DFT results

Compound; Space group; Case; Method; Remark; Solute–vacancy binding enthalpy at 0 K (positive when the pair is bound) [eV]
Al3Sc; Pm-3m; Rh diffusing by the vacancy mechanism, Al-site substitutional–vacancy pair, vacancy also on the Al site; optB86b-vdW on r2SCAN geometries; not checked against measurements; -0.13
RuAl; Pm-3m; Ge diffusing by the vacancy mechanism, Al-site substitutional–vacancy pair, vacancy also on the Al site; PBEsol on r2SCAN geometries; "not checked against measurements; a structure wasn't relaxed in its final electronic state; the vacancy wasn't relaxed in its final electronic state"; 0.08
TiN; Fm-3m; Na diffusing by the vacancy mechanism, Ti-site substitutional–vacancy pair, vacancy also on the Ti site; PBEsol on r2SCAN geometries; not checked against measurements; -0.03
NiAl; Pm-3m; W diffusing by the vacancy mechanism, Ni-site substitutional–vacancy pair, vacancy also on the Ni site; RPBE on r2SCAN geometries; not checked against measurements; 0.11
Nb4N3; I4/mmm; Al migration by the vacancy mechanism, on Nb's site, paired with a vacancy of Nb; PBEsol on r2SCAN geometries; not checked against measurements; 0.15
ZrN; Fm-3m; Ag diffusing by the vacancy mechanism, Zr-site substitutional–vacancy pair, vacancy also on the Zr site; PBEsol on r2SCAN geometries; not checked against measurements; 0.01
HfC; Fm-3m; Cu migration by the vacancy mechanism, on Hf's site, paired with a vacancy of Hf; optB86b-vdW on r2SCAN geometries; not checked against measurements; 2.90
MoC; P-6m2; Co diffusing by the vacancy mechanism, Mo-site substitutional–vacancy pair, vacancy also on the Mo site; DFT-r2SCAN; not checked against measurements; 0.19
HfN; Fm-3m; Zn diffusing by the vacancy mechanism, Hf-site substitutional–vacancy pair, vacancy also on the Hf site; RPBE on r2SCAN geometries; not checked against measurements; 0.10
TaSi2; P6_222; Cu diffusing by the vacancy mechanism, Si-site substitutional–vacancy pair, vacancy also on the Si site; RPBE on r2SCAN geometries; not checked against measurements; -0.11
TaN; P-6m2; Co migration by the vacancy mechanism, on N's site, paired with a vacancy of N; optB86b-vdW on r2SCAN geometries; not checked against measurements; 1.41
Ti2N; P42/mnm; Si migration by the vacancy mechanism, on Ti's site, paired with a vacancy of Ti; optB86b-vdW on r2SCAN geometries; not checked against measurements; 0.48